Computed values

| Crystal | Space group | Method | Result |
|---|---|---|---|
| monoclinic Eu2Co(BO3)2 | C2/m, #12 | r2SCAN+U | spontaneous magnetization 1.03 T; Fermi-level spin polarization 100 % |
| orthorhombic Sc4B3C4 | Cmmm, #65 | r²SCAN | compression modulus 153 GPa |